compound, symmetry, system, theory, unit-cell edge length a [Å], lattice parameter c [Å], mean dopant-site bond length (CN = 3) [Å], ΔV_atom/V_atom [%]
Ga4TeSe3, P3m1, "Cl substituting for Se (site 2 of 3), 3.7% Cl", PBE+D3(BJ), 3.865, 16.03, 2.585, 0.070